DFT results

At2Br (space group C2) by rev-vdW-DF2 => calculated band gap 0.8 eV
orthorhombic LaTiO3 (space group Pnma), zirconium dopant on a titanium site, sublattice concentration 1/8 by PBEsol (remark: doubtful: the cells may be in different spin or electronic states, so their differences needn't come from the stated change) => density of states within about 0.4 eV of the Fermi level 0.476 states/eV per atom
WTi2IrO8 (space group Cmm2), neutral oxygen vacancy (site 4 of 4), calculated in a cell of 24 atoms by SCAN+rVV10 => density of states within about 0.4 eV of the Fermi level 0.127 states/eV per atom
Pd6CuAl2 (space group Fmmm), (001) surface, 6.1 Å film by HSE06 => density of states within about 0.2 eV of the Fermi level 0.310 states/eV per atom
YSeF (space group P6_3/mmc), tellurium dopant on a selenium site, sublattice concentration 1/18 by r²SCAN => lattice constant a 3.985 Å, lattice constant c 8.057 Å, mean distance from the doped site to its 12 nearest neighbours 3.113 Å, change in volume per atom 0.946 %
Hf5CuPb3 (space group P63/mcm), Ta substituting for Hf (8-fold site), 10% Ta by r2SCAN+SOC => density of states within about 0.4 eV of the Fermi level 0.658 states/eV per atom
HfZrTaTe2Se4 (space group Cm) by r2SCAN+D3(BJ) => density 7.162 g/cm³, mean distance to the nearest neighbour 2.670 Å, lattice constant a 14.48 Å, lattice constant b 3.728 Å, lattice constant c 9.298 Å, β of the conventional cell 109.3 °
Na2NiVF7 (space group Imma) by HSE06 (remark: not the ground state) => lattice constant a 7.259 Å, lattice constant b 10.34 Å, lattice constant c 7.468 Å
MgF2, (110)-oriented film, thickness ~10 Å, Cl replacing the outermost F atoms by HSE06 => electron affinity 3.2 eV
1T-PtS2, beryllium dopant on a platinum site, sublattice concentration 1/9 by rev-vdW-DF2 => substitution energy 0.6 eV
Zn5TeS2Se2 (space group P1) by PET-MAD-S 1.6 (machine-learned potential) => formation energy -0.9 eV per atom
FeSi (space group Pm-3m), (110) surface, 9.7 Å film by HISS => work function 4.8 eV
KAs4O6Br (space group P6/mmm), neutral As vacancy, 36-atom cell by r²SCAN => mean outward shift of the defect site's first shell of neighbours 0.404 Å, largest shift of a host atom 0.566 Å
Ga4P3Bi (space group P-43m) by HSE06 => volume 23 Å³ per atom
HfAg4 (space group I4/mmm) by SOGGA => calculated band gap 0.0 eV
ZrP2O6F2, nanosheet by HISS => ionization energy 9.9 eV